* tetragonal SrIrGeSb$_2$ (No. 107): r2SCAN meta-GGA ρ 8.25 g/cm^3, cohesive energy E$_c$ 4.12 eV per atom, electronic DOS g(E$_F$) 0.34 per eV per atom
* monoclinic LiCrVO$_3$ (No. 5): r2SCAN+U maximum magnetic moment on an individual atom 2.40 μ_B, μ$_{0M}$ 0.00 T, energy advantage of parallel spin alignment over the best alternative arrangement -187 meV per magnetic atom
* rhombohedral SrPb$_4$S$_5$ (No. 166): r2SCAN+rVV10 ρ 6.75 g/cm^3, decomposition energy ΔE$_d$ (compound minus competing phases) 14 meV per atom, cohesive energy E$_c$ 4.00 eV per atom
* orthorhombic ScOBr (No. 59): vdW-DF3-opt2 computed direct band gap 3.27 eV
* rhombohedral FeNi (No. 166): r2SCAN meta-GGA ρ 8.48 g/cm^3, decomposition energy ΔE$_d$ (compound minus competing phases) 107 meV per atom, cohesive energy E$_c$ 4.66 eV per atom, electronic DOS g(E$_F$) 0.92 per eV per atom; vs observed: FeNi (tetrataenite, P4/mmm): density = 8.275 g/cm³ (calculated from cell)
* monoclinic VTcBr$_2$Cl$_4$ (No. 8): r2SCAN+U+rVV10 ρ 3.69 g/cm^3, decomposition energy ΔE$_d$ (compound minus competing phases) -20 meV per atom
* Pd2SeS3 (P21): r2SCAN+rVV10 net magnetic moment μ 0.0 μ_B/atom
* Zr2Fe12Si5 (C2): r2SCAN meta-GGA enthalpy of formation -0.3 eV per atom
* tetragonal LiMn(O$_2$)(PO$_4$) (No. 84): r2SCAN+U computed E$_{gap}$ 1.1 eV
* monoclinic KTiCl$_3$ (No. 15): r2SCAN+U+rVV10 volume 25 Å^3/atom
* orthorhombic TlAuS$_2$ (No. 63): r2SCAN+rVV10 net magnetic moment μ 0.0 μ_B/atom
* CaRuF5 (C2/c): DFT (PBE) maximum magnetic moment on an individual atom 0.61 μ_B, μ$_{0M}$ 0.11 T, absolute DOS spin polarization at E$_F$ 100 %, energy advantage of parallel spin alignment over the best alternative arrangement 3 meV per magnetic atom
* monoclinic Rb$_2$Be$_2$PtSe$_4$ (No. 12): r2SCAN+rVV10 enthalpy of formation -1.0 eV per atom
* cubic Ti$_6$Ni$_7$Al$_8$Si$_8$ (No. 225): r2SCAN meta-GGA (remark: the magnetic order is undecided) net magnetic moment μ 0.0 μ_B/atom
* orthorhombic BaPt$_2$Zn$_3$ (No. 63): r2SCAN meta-GGA volume 20 Å^3/atom
* cubic ScNi$_4$Cd (No. 216): r2SCAN meta-GGA ρ 8.23 g/cm^3, decomposition energy ΔE$_d$ (compound minus competing phases) -60 meV per atom, cohesive energy E$_c$ 4.30 eV per atom, electronic DOS g(E$_F$) 0.62 per eV per atom